Q: What does HSE06 give for orthorhombic Mg2CdSe2Te (100) (Cmc21) (6.5 Å thick layer)?
A: The electron affinity χ is 3.08 eV.

Task: estimate the AM05 result for the neutral tellurium vacancy (V_Te) (site 1 of 2) in orthorhombic PbSn2Te3 (Immm) (30-atom supercell, referenced to the pure elements) (remark: doubtful: it includes the strain energy of another functional's geometry).
Answer: defect formation energy 1.99 eV

Q: What does r2SCAN+SOC give for a bromine-on-sulfur substitution (Br_S) (site 2 of 4) in monoclinic ZrSn3S6Te2 (Cm) (1 of 12 replaced) (remark: doubtful: it includes the strain energy of another functional's geometry)?
A: The ΔE_sub is -0.38 eV.

Task: estimate the HSE03 result for a germanium-on-phosphorus substitution (Ge_P) in trigonal CsNaPH (P3m1) (11.1% Ge substitution).
Answer: total spin moment per cell 1 μB and maximum local spin moment 0.275 μB